Computed values

At the PET-OMat-S (machine-learned potential) level, La4HfAs5 (I4) shows a lowest optical phonon at the zone centre (negative if imaginary) of 69.09 cm⁻¹.
At the GGA-PBEsol level, ZrTi4Fe5 (P4/mmm) shows a lowest optical phonon at the zone centre (negative if imaginary) of 65.98 cm⁻¹.
At the PET-MAD-S 1.6 (machine-learned potential) level, Nb$_{2}$TaHf$_{3}$C$_{6}$ (C2/m) shows a lowest optical phonon at the zone centre (negative if imaginary) of 109.5 cm⁻¹.
At the GGA-PBEsol level, GaRh$_{3}$Sc$_{2}$ (P$\bar{3}$m1) shows a lowest optical phonon at the zone centre (negative if imaginary) of 81.15 cm⁻¹.
At the rev-vdW-DF2 level, ordered In$_{0.25}$Ga$_{0.75}$Se$_{0.75}$S$_{0.25}$ (Pm) shows a lowest optical phonon at the zone centre (negative if imaginary) of 49.16 cm⁻¹.
According to MACE-MPA-0 (machine-learned potential), GaAgCa$_{2}$N (P2$_{1}$/m) has a lowest optical phonon at the zone centre (negative if imaginary) of 63.73 cm⁻¹.
According to MACE-MPA-0 (machine-learned potential), CoAuNa$_{2}$O$_{4}$ (Amm2) (remark: not the ground state) has a lowest optical phonon at the zone centre (negative if imaginary) of 86.48 cm⁻¹.
At the PET-OMat-S (machine-learned potential) level, AlPd$_{2}$Sr (R$\bar{3}$m) shows a lowest optical phonon at the zone centre (negative if imaginary) of 78.66 cm⁻¹.
At the MACE-MPA-0 (machine-learned potential) level, Sn$_{2}$Mn$_{3}$ (R$\bar{3}$m) (remark: not the ground state) shows a lowest optical phonon at the zone centre (negative if imaginary) of 65.57 cm⁻¹.
According to GGA-PBEsol, Pd4Cu3In2 (C2/m) has a lowest optical phonon at the zone centre (negative if imaginary) of 62.65 cm⁻¹.
According to GGA-PBEsol, NbFr$_{2}$SeBr$_{5}$ (I4mm) has a lowest optical phonon at the zone centre (negative if imaginary) of 34.70 cm⁻¹.
At the GGA-PBEsol level, Sn$_{2}$Zn$_{2}$Ca (I4/mmm) shows a lowest optical phonon at the zone centre (negative if imaginary) of 47.32 cm⁻¹.
At the PET-MAD-S 1.6 (machine-learned potential) level, ZrSc$_{5}$Sb$_{6}$ (C2/m) shows a lowest optical phonon at the zone centre (negative if imaginary) of 64.09 cm⁻¹.
According to MACE-MPA-0 (machine-learned potential), ordered Hg$_{0.4}$Zn$_{0.6}$Se$_{0.6}$Te$_{0.4}$ (R3m) has a lowest optical phonon at the zone centre (negative if imaginary) of 20.32 cm⁻¹.
According to MACE-MPA-0 (machine-learned potential), Bi$_{2}$NiZr$_{4}$ (I4/mcm) has a lowest optical phonon at the zone centre (negative if imaginary) of 50.72 cm⁻¹.
According to GGA-PBEsol, BaNi3 (R-3m) has a lowest optical phonon at the zone centre (negative if imaginary) of 47.90 cm⁻¹.
According to GGA-PBEsol, ZnYAsO (R$\bar{3}$m) has a lowest optical phonon at the zone centre (negative if imaginary) of 64.96 cm⁻¹.
At the SevenNet-l3i5 (machine-learned potential) level, Cr$_{8}$N (P4$_{2}$/mnm) shows a lowest optical phonon at the zone centre (negative if imaginary) of 67.98 cm⁻¹.
According to MACE-MPA-0 (machine-learned potential), CoBaF$_{6}$ (R$\bar{3}$m) has a lowest optical phonon at the zone centre (negative if imaginary) of 72.04 cm⁻¹.
According to GGA-PBEsol, Ni$_{4}$Pd (I4/m) has a lowest optical phonon at the zone centre (negative if imaginary) of 173.2 cm⁻¹.
According to EAM (force field), AlCu$_{5}$Pt$_{4}$ (P$\bar{1}$) has a lowest optical phonon at the zone centre (negative if imaginary) of 74.06 cm⁻¹.
According to SevenNet-0 (machine-learned potential), IrTiO$_{4}$ (I4$_{1}$md) has a lowest optical phonon at the zone centre (negative if imaginary) of 104.3 cm⁻¹.
According to GGA-PBEsol, trigonal RbNiInCl₆ (P312) has a lowest optical phonon at the zone centre (negative if imaginary) of 57.18 cm⁻¹.
At the GGA-PBEsol level, In$_{5}$N$_{3}$P$_{2}$ (R3m) shows a lowest optical phonon at the zone centre (negative if imaginary) of 36.41 cm⁻¹.